Calculated properties

1. reaction Si2H6* → SiH3SiH2* + H* on Si-terminated tetragonal MoSi2(112) precovered with 3.6 (Cp) per nm², 1.65 nm² cell: optB88-vdW//rev-vdW-DF2 (remark: the same calculation in rev-vdW-DF2 missed its lab check on clean surfaces' barriers; the layer rearranges into a higher form than its reference, and a lower one may exist; the search may have missed a lower arrangement of the layer) ETS − EIS, with the adsorbed reactant as initial state 1.18 eV, activation energy of the reverse reaction from the separately adsorbed products 1.03 eV, transition-state energy relative to the gas-phase reactant 0.74 eV
2. otherwise clean InAs(110), reaction AsH3(g) + CH3* → AsH2* + CH4(g) (exchange with a surface group; the molecule's H atom bonds to the surface group's C atom, and the rest of the molecule stays on the surface) at a surface In atom, a neighbouring As bears H, 1.57 nm² cell: rev-vdW-DF2//r2SCAN+rVV10 (remark: not checked against measurements) ΔE‡ (from the adsorbed state) 0.89 eV, ETS − E(separated reactants) 0.40 eV, reverse activation energy from the adsorbed products 1.69 eV
3. SiH2I2 on chlorinated rutile TiO2(110) (2.6 terminal Cl and 2.6 bridging Cl per nm²), coverage 0.87 per nm², intact: r2SCAN+rVV10 sum of the net atomic Bader charges over the adsorbate 0.11 e, E_vac(after adsorption) − E_vac(before adsorption) -0.37 eV
4. amorphous In-Zn oxide (In:Zn = 2:1), In atom (with a share of the trapped electrons; neighbours O at 2.09, 2.12 and 2.16 Å; nearest metal Zn at 3.31 Å; 3.99 Å from the defect) at interstitial H (charge -1; as a hydroxyl; nearest metals Zn at 2.1 Å, Zn at 2.4 Å, In at 2.7 Å, In at 2.8 Å and In at 2.9 Å): HSE06 on r2SCAN geometries (remark: such values missed their lab check, which had only other elements; a learned potential made the glass; it may ionize in a larger cell; metals trap two of the electrons, and in HSE06 such forms are almost never as stable as charge +1) quadrupole coupling constant C_Q of ¹¹⁵In 162 MHz, electric-field-gradient (EFG) asymmetry η 0.50
5. SiF3-SiH3 + HF + H3O⁺ (aqueous Si–Si cleavage, Si cluster model), 3 further explicit waters, etchant at 1 mol/L, its parts already together, associative path: DLPNO-CCSD(T)/CBS//B3LYP-D4 plus ωB97M-V/SMD solvation (remark: this method missed its lab check) ΔG‡(25 °C, largest rise from reactants or any earlier minimum) 143.9 kJ mol⁻¹, log10(k_Eyring/s⁻¹) per bond at 25 °C with 1 mol/L pre-associated etchant -12.4
6. (110) face of bare tantalum, ordered monolayer of the phosphonic acid C11H26NO3P (R-PO(OH)2 → RPO3H* + ½ H2, R = 11-aminoundecyl), 5.21 molecules per nm², 2 per cell: rev-vdW-DF2 number of gauche defects in the tails 0 per cell, average number of molecule–surface bonds 3 per molecule, average O–Ta bond length (molecule–surface) 2.27 angstrom
7. AlTi2N [P63/mmc], chlorine hopping between interstitial positions: r2SCAN (remark: not checked against measurements) Em (3D diffusion, without ZPE) 5.17 eV, Em (3D diffusion, with ZPE) 5.17 eV
8. a regular Si atom (as a self-trapping site) near the interface of SiO2 on Si(001) (model 4), 1.9 Å into the amorphous SiO2 from interface 1, at a site bonded to 4 O, Fermi level at the VBM of Si: HISS (remark: one site in one model; not checked against measurements) E_form in charge state q = 0, referenced to the as-built neutral configuration 0.00 eV